Calculated properties

r²SCAN gives NaCuP2O7 (Cc, monoclinic) a volume of 13.4 Å³/atom. r2SCAN+rVV10 gives SbICl6 (P-1, triclinic) an electrons per atom (filled shells, Sb 5s) of 1.3, a band centre from the valence band top (filled shells, Sb 5s) of -10.69 eV, an electrons per atom (filled shells, Sb 5p) of 2.2, an electrons per atom (filled shells, I 5p) of 4.7, a band centre from the valence band top (filled shells, I 5p) of -1.05 eV and an electrons per atom (filled shells, Cl 3p) of 5.3. r²SCAN gives TaPd5 (Cmmm, orthorhombic) a nearest neighbours (Pd–Pd) of 2.71 Å and a nearest neighbours (Ta–Pd) of 2.71 Å. r²SCAN gives Ca2Ir3InGa4 (P-4m2, tetragonal) a plasma frequency of 4.11 eV, a rms Fermi velocity of 5.36 ×10⁵ m/s, a resistivity times mean free path of 16.4 ×10⁻¹⁶ Ω m², a lowest plasma frequency of 2.79 eV, a highest plasma frequency of 4.63 eV and a resistivity times mean free path along best axis of 12.9 ×10⁻¹⁶ Ω m². r2SCAN+rVV10 predicts that Fr2RbYbCl6 (Fm-3m, cubic) has an electrons per atom (filled shells, Rb 4p) of 6.0, a band centre from the valence band top (filled shells, Rb 4p) of -8.15 eV, an electrons per atom (filled shells, Yb 5d) of 1.9, an electrons per atom (filled shells, Yb 4f) of 13.1, a band centre from the valence band top (filled shells, Yb 4f) of -1.34 eV and an electrons per atom (filled shells, Cl 3p) of 5.6. r2SCAN+U gives Zn2NiWO6 (P2_1/c, monoclinic) a bulk over shear modulus of 2.28, a longitudinal sound speed of 6.16 km/s, a transverse sound speed of 3.24 km/s, a mean sound speed of 3.62 km/s, a Debye temperature of 497 K and a minimum lattice thermal conductivity of 1.5 W/(m K). r²SCAN predicts that Sr2ZnPtO6 (I4/m, tetragonal) has a log moment slope with log volume of 0.04 and a hydrostatic bulk modulus of 146 GPa. r2SCAN+rVV10 gives Bi3InS6 (P2_1/m, monoclinic) an elastic constant (C11) of 65.4 GPa, an elastic constant (C12) of 15.5 GPa, an elastic constant (C13) of 21.8 GPa, an elastic constant (C22) of 97.4 GPa, an elastic constant (C23) of 31.3 GPa and an elastic constant (C33) of 39.2 GPa.